a free-standing (111) film of 5 cation layers cut from polar orthorhombic (Pca21) ZrO2, polar axis c, with 1 × (O replaced by N on the positive face and H⁺ added on the negative face) per 46 Å² cell | r²SCAN+rVV10 (remark: not checked against measurements) | mid-film polar off-centering as a proportion of bulk, measured along the bulk off-centering direction 101 % | magnitude of the in-plane cation–anion polar displacement at the film center 0.229 Å | relative cation–anion displacement at the centre of the film (positive for cations shifted towards the positive surface) 0.181 Å
free-standing (110) slab of polar orthorhombic (Pca21) HfO2 with 6 cation layers, without surface passivation, polar axis along [001] | r²SCAN+rVV10 (remark: not checked against measurements) | mid-film polar off-centering as a proportion of bulk, measured along the bulk off-centering direction 94 % | magnitude of the in-plane cation–anion polar displacement at the film center 0.271 Å | magnitude of the cation off-centring relative to the anions, perpendicular to the surface, at the centre of the film 0.000 Å
a free-standing (110) film of 8 cation layers cut from polar orthorhombic (Pca21) Hf0.5Zr0.5O2, polar axis c, Hf and Zr in alternate planes, with 3 H2O taken up on each face per 37 Å² cell | r²SCAN+rVV10 (remark: not checked against measurements) | mid-film polar off-centering as a proportion of bulk, measured along the bulk off-centering direction 95 % | magnitude of the in-plane cation–anion polar displacement at the film center 0.275 Å | magnitude of the cation off-centring relative to the anions, perpendicular to the surface, at the centre of the film 0.000 Å